{"compound": "L12 Ni₃Pt", "space_group": "#221", "system": "spins ferromagnetic", "method": "r2SCAN", "D(E) averaged from about 0.4 eV below to about 0.4 eV above EF [states/eV per atom]": 1.161, "DOS spin polarization near EF [%]": -70.89, "largest local spin magnetic moment μ_spin [μB]": 0.852}
{"compound": "BaCdLaSrTe₄", "space_group": "#74", "system": "Imma order with 100% unlike pairs", "method": "r2SCAN", "D(E) averaged from about 0.4 eV below to about 0.4 eV above EF [states/eV per atom]": 0.572, "energy per atom referenced to the P2/m atomic arrangement [meV/atom]": 14.09}